## GaAl2N3 (0 1 0) (Cc, #9), 14.1 Å film
DFT-HSE06 results
ionization energy: 6.47 eV

## titanium(IV) sulfide, atomically thin sheet
DFT-PBEsol results
ionization energy: 5.81 eV